Relaxed structures from a DFT study of N on O's site next to Y on Zr's site in ZrO2 (P21/c); at a 3-fold site of O

They can include metastable forms, forms that only their symmetry keeps from distorting, and reference structures, such as a clean host or a free molecule. Many lattices were held, and may come from another functional. Learned potentials proposed many of the starting structures, and made any amorphous part.

A supercell with the defect (1 N, 47 O, 1 Y and 23 Zr atoms, charge +3, net moment 1 μB), relaxed in r2SCAN:
72
Lattice="-6.0151 5.2249 5.2704 -6.0151 -5.2249 5.2704 3.43 0 10.5114" pbc="T T T"
O -3.383 1.023 3.369
Zr -1.791 -0.196 3.744
Zr -4.66 -2.841 4.165
Zr -4.651 2.41 4.21
O -3.011 -1.678 4.494
O -1.043 1.344 5.2
O -5.808 -1.294 5.394
O -0.715 -1.213 5.406
O -5.772 3.966 5.395
O -3.846 -3.661 5.962
O -3.847 1.65 6.019
Zr -2.236 -2.435 6.336
Zr -2.236 2.905 6.404
Zr -5.098 0.215 6.785
Zr -0.255 0.214 6.86
O -3.445 -1.01 7.155
O -3.589 4.054 7.522
O -6.716 1.314 7.715
O -6.672 -3.868 7.778
O -1.622 1.381 7.822
O -6.256 -1.328 8.01
O -1.065 -1.324 8.009
O -6.293 3.984 7.976
O 0.818 0.934 8.538
O -4.255 -4.156 8.564
O -9.473 0.958 8.595
O -4.315 0.853 8.657
Zr -2.718 -0.272 9.026
Zr -7.793 -0.187 9.016
Zr 2.569 -0.127 9.038
Zr -5.586 -2.776 9.342
Y -5.594 2.436 9.36
O -3.874 -1.742 9.851
O -9.076 -1.527 9.924
O -7.118 1.231 10.45
O -1.976 1.256 10.429
O -6.612 -1.296 10.643
O -1.458 -1.27 10.644
O -4.537 -3.969 11.165
O 0.392 1.671 11.216
O -4.67 1.818 11.332
Zr -2.919 -2.345 11.651
Zr -2.906 2.603 11.736
O -4.19 4.463 11.95
Zr -5.905 0.219 12.015
Zr -0.739 0.19 12.047
Zr -11.145 0.202 12.103
O -4.262 -0.996 12.382
O 0.858 -0.961 12.367
O -2.396 -3.9 13.017
O -7.501 1.344 13.048
O -2.313 1.27 13.092
O -7.049 -1.273 13.233
O -1.893 -1.346 13.275
O -2.015 3.876 13.267
O -5.138 0.925 13.882
Zr -8.55 -0.037 14.213
Zr -3.482 -0.246 14.284
Zr -6.414 -2.815 14.667
Zr -6.316 2.403 14.664
O -4.651 3.565 14.885
O -4.766 -1.651 15.034
O -2.783 1.281 15.645
O -2.834 -3.945 15.67
O -7.873 1.336 15.679
O -7.734 -1.329 15.799
N -10.031 0.026 16.134
O -5.56 1.665 16.509
Zr -3.951 -2.383 16.886
Zr -3.894 2.823 16.871
Zr -6.807 0.225 17.299
O -5.234 -1.013 17.695

A supercell with the defect (1 N, 47 O, 1 Y and 23 Zr atoms, charge +3, net moment 1 μB), relaxed in HSE06:
72
Lattice="-6.0151 5.2249 5.2704 -6.0151 -5.2249 5.2704 3.43 0 10.5114" pbc="T T T"
O -3.387 1.011 3.369
Zr -1.792 -0.2 3.744
Zr -4.658 -2.839 4.169
Zr -4.652 2.404 4.211
O -3.014 -1.678 4.502
O -1.03 1.337 5.198
O -5.819 -1.291 5.397
O -0.732 -1.217 5.414
O -5.778 3.967 5.399
O -3.857 -3.649 5.963
O -3.85 1.652 6.014
Zr -2.248 -2.435 6.339
Zr -2.237 2.903 6.399
Zr -5.097 0.218 6.786
Zr -0.255 0.206 6.863
O -3.448 -1.009 7.164
O -6.712 1.31 7.712
O -6.668 -3.866 7.777
O -1.609 1.383 7.817
O -6.264 -1.331 8.015
O -1.074 -1.32 8.017
O -6.289 3.98 7.984
O 0.821 0.928 8.533
O -4.26 -4.159 8.565
O -4.311 0.861 8.645
O -9.474 0.957 8.595
Zr -2.729 -0.272 9.025
Zr -7.8 -0.195 9.016
Zr 2.57 -0.126 9.043
Zr -5.586 -2.778 9.341
Y -5.618 2.415 9.371
O -3.879 -1.74 9.859
O -9.068 -1.548 9.91
O -1.965 1.256 10.427
O -7.125 1.219 10.457
O -6.621 -1.3 10.645
O -1.471 -1.269 10.652
O -4.532 -3.984 11.162
O 0.395 1.667 11.212
O -4.662 1.803 11.322
Zr -2.921 -2.342 11.653
Zr -2.905 2.596 11.728
O -4.195 4.458 11.912
Zr -5.908 0.212 12.028
Zr -11.143 0.203 12.11
Zr -0.734 0.189 12.051
O -4.263 -0.997 12.392
O 0.86 -0.963 12.379
O -9.582 -1.139 12.763
O -2.387 -3.9 13.016
O -7.497 1.347 13.052
O -2.306 1.27 13.085
O -7.052 -1.273 13.236
O -1.905 -1.347 13.279
O -2.034 3.871 13.267
O -5.137 0.933 13.877
Zr -8.548 -0.03 14.212
Zr -3.488 -0.246 14.284
Zr -6.41 -2.818 14.668
Zr -6.313 2.408 14.671
O -4.655 3.575 14.901
O -4.767 -1.65 15.04
O -2.778 1.281 15.642
O -2.828 -3.946 15.666
O -7.86 1.339 15.678
O -7.741 -1.336 15.793
N -10.014 0.037 16.133
O -5.556 1.668 16.506
Zr -3.957 -2.38 16.884
Zr -3.895 2.826 16.87
Zr -6.8 0.233 17.305
O -5.232 -1.006 17.695

A supercell with the defect (1 N, 47 O, 1 Y and 23 Zr atoms, charge +3, net moment 1 μB), relaxed in PBEsol:
72
Lattice="-6.0151 5.2249 5.2704 -6.0151 -5.2249 5.2704 3.43 0 10.5114" pbc="T T T"
O -3.39 1.004 3.378
Zr -1.787 -0.205 3.742
Zr -4.663 -2.846 4.167
Zr -4.654 2.4 4.21
O -3.005 -1.69 4.489
O -1.038 1.337 5.198
O -5.808 -1.29 5.392
O -0.72 -1.218 5.408
O -5.769 3.97 5.391
O -3.858 -3.639 5.972
O -3.853 1.662 6.026
Zr -2.239 -2.427 6.342
Zr -2.232 2.912 6.402
Zr -5.103 0.225 6.787
Zr -0.254 0.212 6.861
O -3.447 -0.999 7.153
O -6.724 1.31 7.718
O -6.678 -3.867 7.779
O -1.619 1.384 7.819
O -6.259 -1.332 8.007
O -1.071 -1.325 8.011
O -6.285 3.974 7.975
O 0.817 0.921 8.541
O -4.262 -4.156 8.57
O -9.481 0.942 8.606
O -4.317 0.859 8.655
Zr -2.722 -0.276 9.024
Zr -7.795 -0.2 9.012
Zr 2.576 -0.135 9.038
Zr -5.594 -2.78 9.342
Y -5.625 2.414 9.371
O -3.877 -1.742 9.851
O -9.064 -1.555 9.9
O -1.972 1.255 10.427
O -7.131 1.22 10.46
O -6.613 -1.296 10.644
O -1.461 -1.265 10.644
O -4.534 -3.968 11.163
O 0.389 1.68 11.222
O -4.672 1.813 11.333
Zr -2.915 -2.336 11.652
Zr -2.901 2.6 11.73
O -4.179 4.463 11.935
Zr -5.911 0.222 12.027
Zr -0.738 0.195 12.048
Zr -11.149 0.214 12.104
O -4.26 -0.988 12.382
O 0.863 -0.955 12.368
O -9.585 -1.13 12.748
O -2.396 -3.897 13.02
O -7.5 1.346 13.057
O -2.311 1.27 13.094
O -7.049 -1.276 13.24
O -1.892 -1.346 13.276
O -2.019 3.872 13.265
O -5.139 0.92 13.891
Zr -8.555 -0.037 14.218
Zr -3.477 -0.254 14.283
Zr -6.414 -2.822 14.665
Zr -6.318 2.398 14.67
O -4.652 3.564 14.893
O -4.757 -1.666 15.023
O -2.785 1.279 15.648
O -2.834 -3.947 15.672
O -7.873 1.34 15.684
O -7.734 -1.327 15.8
N -10.028 0.032 16.124
O -5.565 1.677 16.519
Zr -3.949 -2.377 16.881
Zr -3.889 2.831 16.87
Zr -6.811 0.232 17.301
O -5.228 -0.999 17.68

A supercell with the defect (1 N, 47 O, 1 Y and 23 Zr atoms, charge +3, net moment 1 μB), relaxed in RPBE:
72
Lattice="-6.0151 5.2249 5.2704 -6.0151 -5.2249 5.2704 3.43 0 10.5114" pbc="T T T"
O -3.365 1.054 3.355
Zr -1.797 -0.197 3.75
Zr -4.66 -2.849 4.165
Zr -4.65 2.411 4.21
O -3.031 -1.656 4.508
O -1.053 1.351 5.198
O -5.807 -1.297 5.398
O -0.71 -1.213 5.401
O -5.771 3.964 5.402
O -3.824 -3.691 5.95
O -3.831 1.634 6.01
Zr -2.232 -2.435 6.335
Zr -2.242 2.915 6.41
Zr -5.095 0.219 6.783
Zr -0.26 0.22 6.858
O -3.458 -1.031 7.164
O -3.616 4.011 7.572
O -6.712 1.318 7.716
O -6.672 -3.868 7.775
O -1.631 1.382 7.824
O -6.256 -1.323 8.012
O -1.059 -1.328 8.006
O -6.3 3.989 7.979
O 0.827 0.949 8.526
O -4.24 -4.138 8.551
O -9.454 0.981 8.58
O -4.307 0.859 8.658
Zr -2.719 -0.281 9.026
Zr -7.789 -0.184 9.023
Zr 2.567 -0.128 9.043
Zr -5.588 -2.779 9.339
Y -5.574 2.449 9.35
O -3.883 -1.734 9.859
O -9.1 -1.49 9.952
O -7.108 1.242 10.44
O -1.977 1.255 10.426
O -6.612 -1.294 10.642
O -1.452 -1.272 10.643
O -4.541 -3.97 11.157
O 0.413 1.646 11.198
O -4.665 1.817 11.324
Zr -2.917 -2.343 11.656
Zr -2.903 2.601 11.735
O -4.197 4.448 11.941
Zr -5.901 0.226 12.007
Zr -0.737 0.194 12.043
Zr -11.142 0.203 12.105
O -4.274 -1.013 12.388
O 0.839 -0.983 12.379
O -2.398 -3.901 13.02
O -7.502 1.337 13.044
O -2.313 1.267 13.094
O -7.047 -1.273 13.232
O -1.89 -1.344 13.279
O -2.017 3.879 13.272
O -5.123 0.941 13.869
Zr -8.552 -0.049 14.216
Zr -3.482 -0.252 14.288
Zr -6.414 -2.819 14.663
Zr -6.316 2.395 14.66
O -4.662 3.577 14.887
O -4.784 -1.629 15.047
O -2.783 1.282 15.643
O -2.834 -3.944 15.674
O -7.877 1.336 15.68
O -7.727 -1.33 15.803
N -10.05 0.011 16.113
O -5.545 1.639 16.496
Zr -3.953 -2.377 16.891
Zr -3.896 2.825 16.875
Zr -6.808 0.224 17.297
O -5.255 -1.039 17.717
